DFT results

Crystal, Space group, System, Theory, Remark, Result, experiment
Zr3Co2Ni2Si5, No. 25, "Ru_Co defect (next to 6 Si and 2 Zr), 1 in 4", PBE+rVV10L, "doubtful: the average over energy may be far from the value at the Fermi level itself, and can even change the other way", density of states within about 0.4 eV of the Fermi energy 0.384 states/eV per atom, -
SnPbGe2, P-4m2, -, GGA-PBE, -, density of states within about 0.4 eV of the Fermi energy 0.154 states/eV per atom, -
PdPtSTe, No. 25, "Sb_Te defect, 25% Sb", AM05, -, density of states within about 0.4 eV of the Fermi energy 0.349 states/eV per atom, -
TaNb2N3, No. 187, -, DFT-LDA, "doubtful: the average over energy may be far from the value at the Fermi level itself, and can even change the other way", density of states within about 0.4 eV of the Fermi energy 0.112 states/eV per atom, -
HfZrC2, No. 166, "Ge_C defect, 1 in 32", GGA-PBEsol, "doubtful: the k-mesh, or the interpolation on it, may be too coarse", density of states within about 0.4 eV of the Fermi energy 0.117 states/eV per atom, -
Hf2CS, R-3m, "P substituting for S, 1 in 7", GGA-PBE, -, density of states within about 0.4 eV of the Fermi energy 0.254 states/eV per atom, -
HfW2NbO8, P2/m, -, GGA-PBE, -, density of states within about 0.4 eV of the Fermi energy 0.445 states/eV per atom, -
Pt2SSe2Te, No. 156, -, PBE+D3(BJ), -, density of states within about 0.4 eV of the Fermi energy 0.299 states/eV per atom, -
BFN (Ba2FeNbO6), No. 123, -, GGA-PBEsol, not the ground state, density of states within about 0.4 eV of the Fermi energy 0.229 states/eV per atom; degree of spin polarisation around EF -35.53 %; largest atomic spin magnetic moment 3.105 Bohr magnetons, -
TiTaSi4, C2/m, -, r²SCAN, -, density of states within about 0.4 eV of the Fermi energy 0.385 states/eV per atom, -
PtNiSi2, No. 6, -, r²SCAN, -, density of states within about 0.4 eV of the Fermi energy 0.258 states/eV per atom, -
rock salt zirconium mononitride, No. 225, -, rev-vdW-DF2, -, density of states within about 0.4 eV of the Fermi energy 0.333 states/eV per atom, -
ZnAl6, R-3m, "neutral Al vacancy (site 1 of 3), 28-atom cell", GGA-PBE, -, density of states within about 0.4 eV of the Fermi energy 0.392 states/eV per atom, -
rock salt hafnium mononitride, -, "Vac_N^0 defect, 32-atom cell", PBE+rVV10L, -, density of states within about 0.4 eV of the Fermi energy 0.330 states/eV per atom, -
MoHf2C3, P63mc, -, DFT-LDA, "doubtful: the average over energy may be far from the value at the Fermi level itself, and can even change the other way", density of states within about 0.4 eV of the Fermi energy 0.657 states/eV per atom, -
Ag, Fm-3m, -, r²SCAN, -, density of states within about 0.4 eV of the Fermi energy 0.273 states/eV per atom; modulus of rigidity (Hill average) 30.79 GPa; aggregate Young's modulus Y (VRH) 84.13 GPa; stiffness matrix element C11 127.0 GPa; stiffness matrix element C12 93.56 GPa; stiffness matrix element C44 46.28 GPa, "shear modulus 29 GPa (polycrystal, cast block, average over directions, torsion), Young's modulus 81 GPa, C11 124 GPa (single crystal, 300 K), C12 89.4 GPa (single crystal), C44 43.7 GPa (single crystal)"